Simulation summary

HSE06 + SOC run on junction between In₀.₁₈₇₅Al₀.₈₁₂₅As₀.₃₁₂₅Sb₀.₆₈₇₅ and AlSb, strained to GaSb (001) finished: conduction-band offset (AlSb minus In₀.₁₈₇₅Al₀.₈₁₂₅As₀.₃₁₂₅Sb₀.₆₈₇₅) = 0.026 eV
r2SCAN with HSE06 band edges run on orthorhombic BaZn₂O₃ [Immm], Cl replacing O, Wyckoff 2c, x = 0.5, y = 0.5, z = 0, in the chemical potential limit that most favors the defect (remark: further charges may be stable) finished: E_form at the VBM (q = +1) = 0.05 eV
r2SCAN+rVV10 and r2SCAN run on monoclinic ZnIn₂Se₂S₂ [C2] finished: effective mass of the hole polaron = 0.57 m_e
HSE06 with a spin-orbit shift run on In2Se3-tet/PbBi₂Te₄ van der Waals heterostructure finished: theoretical band gap E_g of PbBi₂Te₄ = 0.449 eV, theoretical band gap E_g of In₂Se₃-tet = 1.504 eV
r2SCAN+rVV10 run on Cu2GeTe3 [Imm2] finished: root mean square displacement (RMSD) of Cu along the crystallographic a axis at 298 K = 0.124 angstrom, root-mean-square displacement of copper atoms along b at 298 K = 0.122 angstrom, root mean square atomic displacement (Cu, ∥ c, 298 K) = 0.128 angstrom, root mean square displacement (RMSD) of Ge along the crystallographic a axis at 298 K = 0.106 angstrom, root-mean-square displacement of germanium atoms along b at 298 K = 0.101 angstrom, root mean square atomic displacement (Ge, ∥ c, 298 K) = 0.106 angstrom
r²SCAN run on hexagonal Mg₄RhPtGe₂ [P6̄m2] finished: electric field gradient (EFG) V_zz at platinum nuclei = 10.4 ×10²¹ V/m², EFG asymmetry parameter η at the Pt site = 0.00
r2SCAN + SOC run on tetragonal V₃CrNi₁₂ [P4/mmm] finished: magnetocrystalline anisotropy K = 0.015 MJ/m³, magnetocrystalline anisotropy energy = 0.0041 meV per magnetic atom
HSE run on gamma-lithium metaborate, B interstitial (remark: further charges may be stable) finished: ε(-3/-2) − E_v = 7.98 eV, E_c − ε(-3/-2) = 1.24 eV
r²SCAN run on orthorhombic Ce₃Ni₂Ga₂ [Pbcm] finished: average QTAIM charge of Ce = 1.12 e, average QTAIM charge of Ni = -0.84 e, average QTAIM charge of Ga = -0.84 e
r²SCAN run on tetragonal Sc₂TaFe [P4mm] finished: D_sw = 1050 meV Å², exchange stiffness coefficient = 8.1 pJ/m
r2SCAN + SOC run on Ga2SnSe4 [Cccm] finished: Seebeck coefficient S of the undoped material at 900 K = -20 μV/K
r²SCAN run on Cu₃₉Zr₃₃Si₂₈ metallic glass (remark: a learned potential made the glass; the density missed its lab check) finished: Young's modulus of elasticity = 119.290 GPa, mean coordination by solid-angle shells = 11.600, mean bond length by solid-angle shells = 2.798 Å
r²SCAN run on BaLa8Ir5 [C2/m] finished: EFG asymmetry parameter η at the Ba site = 0.24
r²SCAN run on Mg2Ni2AuZn5 [P4/mbm] finished: electric field gradient (EFG) V_zz at nickel nuclei = 0.85 ×10²¹ V/m²
r2SCAN + SOC run on TiTaMnCo [P4mm] finished: orbital magnetic moment of titanium with spins along c = 0.005 μ_B, Ti orbital moment for magnetization along the a axis = -0.014 μ_B
r²SCAN run on tetragonal NaAuGa₃ [I4mm], 197Au Mössbauer spectroscopy finished: electric quadrupole splitting at the gold nucleus = -2.06 mm/s, electric field gradient (EFG) V_zz at gold nuclei = -19.4 ×10²¹ V/m², EFG asymmetry parameter η at the Au site = 0.00